Simulation summary

When La$_{3}$AsS$_{6}$ (space group Cmc2$_{1}$, #36) is calculated with r²SCAN and r²SCAN+rVV10 (remark: signs depend on the cell's orientation), the Pockels coefficient (r33) is 14.3 pm/V, the Pockels coefficient (r23) is 1.09 pm/V, the Pockels coefficient (r51) is -0.96 pm/V, the Pockels coefficient (r13) is -0.59 pm/V and the Pockels coefficient (r42) is 0.21 pm/V.
We ran HSE06 + SOC on electrons in ordered GeSe$_{0.25}$S$_{0.75}$ (space group Pm, #6) and found that its highest power factor over relaxation time (300 K) is 6.9 ×10¹⁰ W/(m K² s), its highest power factor over relaxation time (600 K) is 22 ×10¹⁰ W/(m K² s) and its highest power factor over relaxation time (900 K) is 46 ×10¹⁰ W/(m K² s).
When CaPo (calcium polonide) (space group Fm$\bar{3}$m, #225) is calculated with r²SCAN+rVV10, the rms displacement along one axis at 0 K (Ca) is 0.056 Å and the rms displacement along one axis at 0 K (Po) is 0.037 Å.
We ran r²SCAN+rVV10 on orthorhombic Ba2ScGaSe5 (space group Cmc2_1, orthorhombic) (at 600 K) and found that its frequency below which heat is carried in 100 nm grains (50%) is 43 cm-1 and its frequency below which heat is carried in 100 nm grains (90%) is 124 cm-1.
We ran r²SCAN + SOC on electrons in Bi$_{2}$MoO$_{6}$ (space group Cmce, #64) (remark: The undoped crystal's own electrons and holes change the coefficient by 10 μV/K or more up to 10¹⁹ per cm³ at 600 K and up to 10¹⁹ at 900 K, and the second set's often at heavier doping and lower temperature too. Those values hang on the gap, and on giving electrons and holes the same relaxation time. r2SCAN usually makes a gap too narrow. HSE06 gives these bands a gap of 1.02 eV) and found that its Seebeck coefficient at 300 K (doping 1e+18 per cm³) is -465 μV/K, its Seebeck coefficient at 300 K (doping 1e+19 per cm³) is -268 μV/K and its Seebeck coefficient at 300 K (doping 1e+20 per cm³) is -86 μV/K.
We ran HSE06 + SOC on Si$_{7}$C (space group P$\bar{4}$3m, #215) and found that its undoped carriers of each sign (300 K) is 1.3e+17 per cm³, its undoped carriers of each sign (600 K) is 2.8e+18 per cm³ and its undoped carriers of each sign (900 K) is 1.1e+19 per cm³.
When Sr$_{3}$Ca$_{2}$Al$_{9}$ (space group R$\bar{3}$m, #166) is calculated with r2SCAN meta-GGA, the resistivity at 300 K (a) is 26 μΩ cm and the resistivity at 300 K (c) is 170 μΩ cm.
We ran HSE06 + SOC on electrons in Na$_{2}$Sn(OH)$_{6}$ (disodium tin hexahydroxide) (space group R$\bar{3}$, #148) and found that its highest power factor over relaxation time (300 K) is 2.8 ×10¹⁰ W/(m K² s), its highest power factor over relaxation time (600 K) is 7.8 ×10¹⁰ W/(m K² s) and its highest power factor over relaxation time (900 K) is 14 ×10¹⁰ W/(m K² s).